Computed values

Compound  Space group  System  Theory  Result
SrCaTiSnO6  Pmmm  -  MACE-MPA-0+D3(BJ) (machine-learned potential)  average volume per atom 13 A^3/atom
LiVO2  R-3m  (11-20)-oriented surface, t_film = 4.1 Å  PET-MAD-S 1.6 (machine-learned potential)  γ_surf 1.7 J m-2